First-principles data

With r²SCAN, we obtain for CaSi3 in #139 a ρ_calc of 2.79 g cm⁻³, a formation energy with respect to competing phases of 167 meV atom⁻¹ and a density of states at the Fermi energy of 0.27 per eV per atom.
With r²SCAN+U, we obtain for LiFe2TiO6 in #1 an average volume per atom of 9.9 Å^3/atom.